Crystal	Space group	Case	Theory	Remark	Result	measured
TiMoS3Se	R3m, rhombohedral	-	GFN1-xTB (tight binding)	doubtful: it relaxed to a cell whose proportions differ from the given one's by over 8%	lowest optical phonon at the zone centre (negative if imaginary) 13.18 cm⁻¹	-
V4WC4N	R-3m	-	optB86b-vdW	-	volume 9.2 Å³/atom	-
MnFeCoNi	R3m, rhombohedral	-	PBEsol	-	formation energy 0.05 eV/atom	-
C4H3N3	Pc, monoclinic	-	HSE06+D3	-	theoretical smallest direct gap 5.635 eV	-
HfPbO4	Cmmm, orthorhombic	on the lattice of HfSnO4	HSE06	-	theoretical band gap 3.28 eV	-
GdNiBi2	P4/nmm, tetragonal	-	HSE06	-	theoretical band gap 0.00 eV	-
Rh2O3(II)-type diiron trioxide	-	+1% uniaxial strain along [100], other dimensions held	HSE06	-	theoretical band gap 2.23 eV	unstrained Fe2O3 (α, corundum type, R-3c): band gap = 2.1 eV
Hf2VS2Se4	Cm, monoclinic	-	HSE06+D3(BJ)	-	magnetic moment 0.15 μB/atom	-
La4ZnAg2Ga	R-3m	-	r2SCAN	-	density of states within about 0.2 eV of the Fermi level 1.060 states/eV per atom	-
InBiSb2O8	I-4, tetragonal	-	PBEsol	-	theoretical band gap 1.60 eV	-
EuPtAl2	Cmcm, orthorhombic	-	PET-OMat-S (machine-learned potential)	-	shear modulus (Hill average) 36.60 GPa; Young's modulus (Hill average) 93.20 GPa; Poisson's ratio (Hill average) 0.273; longitudinal speed of sound in a polycrystal 3.841 km/s; transverse speed of sound in a polycrystal 2.145 km/s; elastic Debye temperature 258.0 K	-
tantalum(IV) carbide (TaC)	P63/mmc, hexagonal	started as NiAs type	LDA	-	theoretical band gap 0.00 eV	-
Sc2TiInO6	R3, rhombohedral	-	r2SCAN	-	magnetic moment 0.10 μB/atom	-
ferric antimonate (FeSbO4)	I41md, tetragonal	-1.2% biaxial strain in the (001) plane	HSE06	-	magnetic moment 0.00 μB/atom	-
PbSnMgTe3	Imm2	+3% biaxial strain in the (100) plane, other dimensions held	GW (G0W0 from HSE06)	-	theoretical smallest direct gap 1.419 eV	-
VPt2S2Se4	P3m1	no spin	r2SCAN-L	doubtful: it includes the strain energy of another functional's geometry	energy relative to the ferromagnetic start 232.2 meV per V atom	-
Zr2PtNi3Si4	P-4m2	-	PBEsol	-	lowest optical phonon at the zone centre (negative if imaginary) 92.48 cm⁻¹	-
Ge3ZnS4	R-3m	-	PET-MAD-S 1.6 (machine-learned potential)	-	formation energy -0.30 eV/atom	-
NaBSe2	I-42d, tetragonal	-	PET-OMat-S (machine-learned potential)	without LO-TO splitting	highest zone-center phonon 581 cm-1	-
Zn3SSeTe	Imm2	+1.5% uniaxial strain along [010]	HSE06@PBE	-	theoretical smallest direct gap 1.942 eV	-
TiRuSi	Pnma, orthorhombic	+1% uniaxial strain along [010]	AM05	doubtful: the average over energy may be far from the value at the Fermi level itself, and can even change the other way	density of states within about 0.4 eV of the Fermi level 0.568 states/eV per atom	-
NbRh2	I4/mmm	-	r2SCAN	-	elastic Debye temperature 364.6 K	-
Pt2NiZn	Pmmm, orthorhombic	spins ferromagnetic	r2SCAN	-	density of states within about 0.4 eV of the Fermi level 0.667 states/eV per atom; spin polarisation near the Fermi level -57.20 %; largest spin moment on one atom 1.000 μB	-
Cd3ZnS3Se	P4/mmm, tetragonal	-	PET-MAD-S 1.6 (machine-learned potential)	-	volume 20.0 Å³/atom	-
H2InCl5	P1	on the lattice of H2GaCl5	HSE06+D3	-	theoretical smallest direct gap 5.113 eV; hole mass (harmonic mean over directions) 2.095 m_e	-
SrTl2Se2O8	R-3m, rhombohedral	-	vdW-DF-cx	doubtful	hole mass (harmonic mean over directions) 2.501 m_e	-
C10H6Te2	P-1	-	r2SCAN+D3(BJ)-ATM	-	hole mass (harmonic mean over directions) 1.864 m_e	-
Ca2AlGaN2	P4mm, tetragonal	-	PBEsol	-	reflectance at 589 nm 29.16 %; refractive index at 589 nm 2.595; extinction coefficient at 589 nm 1.315; refractive index at 193 nm 1.324; extinction coefficient at 193 nm 1.556	-
Sr4CuAg3Zn2	Cm	+2% biaxial strain in the (001) plane, other dimensions held	HSE06	-	theoretical band gap 0.00 eV	-
PdNiIn4	P4/mmm, tetragonal	-	HSE12s+SOC	-	volume 20.6 Å³/atom	-
In3Al2P3Sb2	Imm2, orthorhombic	-	mBEEF	-	electron effective mass 0.11 m_e	-
BeZnPb2As4	P1, triclinic	-	PET-MAD-S 1.6 (machine-learned potential)	-	shear modulus (Hill average) 31.20 GPa; Young's modulus (Hill average) 78.98 GPa; highest zone-centre vibration of the computed cell 517.0 cm⁻¹; energy relative to the I-42m order 17.26 meV/atom; Poisson's ratio (Hill average) 0.266; longitudinal speed of sound in a polycrystal 3.871 km/s	-